First-principles data

| crystal | symmetry | system | theory | remark | result |
|---|---|---|---|---|---|
| ordered Mg₀.₈Cd₀.₂S | No. 119 | - | DFT-r2SCAN | - | lattice thermal conductivity in its best direction at 300 K by the Boltzmann equation in r2SCAN 15.20 W/(m K) |
| CdMg₂S₃ | No. 36 | temperature: 300 | r²SCAN+rVV10 | - | lattice thermal conductivity in its best direction at 300 K by the Boltzmann equation in r2SCAN 9.39 W/(m K); mean lattice thermal conductivity with one isotope of each element at 300 K by the Boltzmann equation in r2SCAN 8.46 W/(m K); share of the heat-carrying phonons' scattering that is by four-phonon collisions at 300 K by the Boltzmann equation in r2SCAN 11.3 %; free path beyond which half of the heat is carried at 300 K by the Boltzmann equation in r2SCAN 199.8 nm; lattice thermal conductivity along a at 300 K by the Boltzmann equation in r2SCAN 7.55 W/(m K); lattice thermal conductivity along b at 300 K by the Boltzmann equation in r2SCAN 7.86 W/(m K) |
| InZnAsTe | No. 160 | - | r²SCAN+rVV10 | - | lattice thermal conductivity in its best direction at 300 K by the Boltzmann equation in r2SCAN 13.22 W/(m K) |
| K₂Ti₄O₉ (potassium tetratitanate) | No. 12 | - | DFT-r2SCAN | - | lattice thermal conductivity in its best direction at 300 K by the Boltzmann equation in r2SCAN 4.17 W/(m K) |
| Cd₂HgCaSe₄ | No. 121 | - | r²SCAN+rVV10 | - | lattice thermal conductivity in its best direction at 300 K by the Boltzmann equation in r2SCAN 0.66 W/(m K) |
| CdAgO₂ | No. 2 | temperature: 300, grain: 20 | DFT-r2SCAN | - | lattice thermal conductivity in its best direction at 300 K by the Boltzmann equation in r2SCAN 8.96 W/(m K); mean lattice thermal conductivity with one isotope of each element at 300 K by the Boltzmann equation in r2SCAN 6.71 W/(m K); share of the heat-carrying phonons' scattering that is by four-phonon collisions at 300 K by the Boltzmann equation in r2SCAN 10.8 %; free path beyond which half of the heat is carried at 300 K by the Boltzmann equation in r2SCAN 41.3 nm; lattice thermal conductivity along a at 300 K by the Boltzmann equation in r2SCAN 5.39 W/(m K); lattice thermal conductivity along b at 300 K by the Boltzmann equation in r2SCAN 7.51 W/(m K) |
| Ca4Sb2O9 | P-3c1 | - | DFT-r2SCAN | - | lattice thermal conductivity in its best direction at 300 K by the Boltzmann equation in r2SCAN 5.64 W/(m K) |
| zinc blende aluminum arsenide | No. 216 | - | r²SCAN+rVV10 | - | lattice thermal conductivity in its best direction at 300 K by the Boltzmann equation in r2SCAN 100.20 W/(m K); rise in the lattice thermal conductivity in r2SCAN with dispersion forces at 300 K with one isotope of each element 0 % |
| Cd2SnSiAs4 | I-4 | - | r²SCAN+rVV10 | - | lattice thermal conductivity in its best direction at 300 K by the Boltzmann equation in r2SCAN 6.13 W/(m K) |
| kesterite SnBeCu₂Se₄ | - | - | DFT-r2SCAN | - | lattice thermal conductivity in its best direction at 300 K by the Boltzmann equation in r2SCAN 6.44 W/(m K) |
| Mg3ZnS4 | P-43m | - | r²SCAN+rVV10 | - | lattice thermal conductivity in its best direction at 300 K by the Boltzmann equation in r2SCAN 17.44 W/(m K) |
| MgCd2Te3 | Imm2 | temperature: 300 | r²SCAN+rVV10 | - | lattice thermal conductivity in its best direction at 300 K by the Boltzmann equation in r2SCAN 4.61 W/(m K); mean lattice thermal conductivity with one isotope of each element at 300 K by the Boltzmann equation in r2SCAN 4.38 W/(m K); share of the heat-carrying phonons' scattering that is by four-phonon collisions at 300 K by the Boltzmann equation in r2SCAN 26.7 %; free path beyond which half of the heat is carried at 300 K by the Boltzmann equation in r2SCAN 157.4 nm; lattice thermal conductivity along a at 300 K by the Boltzmann equation in r2SCAN 4.03 W/(m K); lattice thermal conductivity along b at 300 K by the Boltzmann equation in r2SCAN 4.61 W/(m K) |
| olivine-type Mg₂GeSe₄ | - | - | DFT-r2SCAN | - | lattice thermal conductivity in its best direction at 300 K by the Boltzmann equation in r2SCAN 3.74 W/(m K) |
| ZnGa2SiAs4 | I-42m | - | DFT-r2SCAN | - | lattice thermal conductivity in its best direction at 300 K by the Boltzmann equation in r2SCAN 25.02 W/(m K) |
| Ba3Lu4O9 | R3 | - | DFT-r2SCAN | - | lattice thermal conductivity in its best direction at 300 K by the Boltzmann equation in r2SCAN 1.62 W/(m K) |
| Tb₂SeS₂ | No. 71 | - | DFT-r2SCAN | - | lattice thermal conductivity in its best direction at 300 K by the Boltzmann equation in r2SCAN 7.49 W/(m K) |
| Na₄PbO₄ (sodium orthoplumbate) | No. 2 | - | DFT-r2SCAN | - | lattice thermal conductivity in its best direction at 300 K by the Boltzmann equation in r2SCAN 2.78 W/(m K) |
| K₃Ge₃N₅ | No. 2 | - | DFT-r2SCAN | - | lattice thermal conductivity in its best direction at 300 K by the Boltzmann equation in r2SCAN 4.34 W/(m K) |
| ordered MgTe₀.₇₅S₀.₂₅ | No. 25 | - | DFT-r2SCAN | - | lattice thermal conductivity in its best direction at 300 K by the Boltzmann equation in r2SCAN 10.22 W/(m K) |
| GaCuTeS | No. 9 | temperature: 300 | r²SCAN+rVV10 | - | lattice thermal conductivity in its best direction at 300 K by the Boltzmann equation in r2SCAN 9.89 W/(m K); mean lattice thermal conductivity with one isotope of each element at 300 K by the Boltzmann equation in r2SCAN 8.99 W/(m K); share of the heat-carrying phonons' scattering that is by four-phonon collisions at 300 K by the Boltzmann equation in r2SCAN 12.4 %; free path beyond which half of the heat is carried at 300 K by the Boltzmann equation in r2SCAN 157.4 nm; lattice thermal conductivity along a at 300 K by the Boltzmann equation in r2SCAN 8.82 W/(m K); lattice thermal conductivity along b at 300 K by the Boltzmann equation in r2SCAN 7.82 W/(m K) |
| Ga₂CuAgSe₄ | No. 82 | - | DFT-r2SCAN | - | lattice thermal conductivity in its best direction at 300 K by the Boltzmann equation in r2SCAN 2.20 W/(m K) |
| AgGdTe₂ | No. 113 | temperature: 300 | r²SCAN+rVV10 | without scattering by spins | lattice thermal conductivity in its best direction at 300 K by the Boltzmann equation in r2SCAN 1.15 W/(m K); mean lattice thermal conductivity with one isotope of each element at 300 K by the Boltzmann equation in r2SCAN 1.15 W/(m K); lattice thermal conductivity along a at 300 K by the Boltzmann equation in r2SCAN 1.15 W/(m K); lattice thermal conductivity along b at 300 K by the Boltzmann equation in r2SCAN 1.15 W/(m K); lattice thermal conductivity along c at 300 K by the Boltzmann equation in r2SCAN 1.14 W/(m K) |
| SnLuSbO₆ | No. 14 | - | DFT-r2SCAN | - | lattice thermal conductivity in its best direction at 300 K by the Boltzmann equation in r2SCAN 7.87 W/(m K) |
| GaInAg₂S₄ | No. 82 | - | DFT-r2SCAN | - | lattice thermal conductivity in its best direction at 300 K by the Boltzmann equation in r2SCAN 0.84 W/(m K) |
| ZnSrCl₄ | No. 88 | - | DFT-r2SCAN | - | lattice thermal conductivity in its best direction at 300 K by the Boltzmann equation in r2SCAN 1.48 W/(m K) |
| delafossite copper scandium oxide | No. 166 | - | DFT-r2SCAN | - | lattice thermal conductivity in its best direction at 300 K by the Boltzmann equation in r2SCAN 28.85 W/(m K) |
| SnInAgS₄ | No. 91 | temperature: 300, grain: 20 | DFT-r2SCAN | - | lattice thermal conductivity in its best direction at 300 K by the Boltzmann equation in r2SCAN 2.24 W/(m K); mean lattice thermal conductivity with one isotope of each element at 300 K by the Boltzmann equation in r2SCAN 2.09 W/(m K); share of the heat-carrying phonons' scattering that is by four-phonon collisions at 300 K by the Boltzmann equation in r2SCAN 9.0 %; free path beyond which half of the heat is carried at 300 K by the Boltzmann equation in r2SCAN 70.6 nm; lattice thermal conductivity along a at 300 K by the Boltzmann equation in r2SCAN 2.01 W/(m K); lattice thermal conductivity along b at 300 K by the Boltzmann equation in r2SCAN 2.01 W/(m K) |
| MoTbO₄Cl | No. 12 | - | DFT-r2SCAN | - | lattice thermal conductivity in its best direction at 300 K by the Boltzmann equation in r2SCAN 2.41 W/(m K) |
| K₃BAs₂ | No. 15 | - | DFT-r2SCAN | - | lattice thermal conductivity in its best direction at 300 K by the Boltzmann equation in r2SCAN 0.85 W/(m K); rise in the lattice thermal conductivity in r2SCAN at 300 K with one isotope of each element 0.8 % |
| MoRa₅N₅ | No. 12 | - | r²SCAN+rVV10 | - | lattice thermal conductivity in its best direction at 300 K by the Boltzmann equation in r2SCAN 1.94 W/(m K) |
| AlCdSbTe | No. 160 | - | r²SCAN+rVV10 | - | lattice thermal conductivity in its best direction at 300 K by the Boltzmann equation in r2SCAN 9.09 W/(m K) |
| AgErTe₂ | No. 113 | - | r²SCAN+rVV10 | - | lattice thermal conductivity in its best direction at 300 K by the Boltzmann equation in r2SCAN 1.26 W/(m K) |